Computed values

At the DFT (r2SCAN) level, orthorhombic Mg7N6Si (233) in Ibam (remark: perhaps lowered by a distortion) shows a surface energy of 1.6 J/m².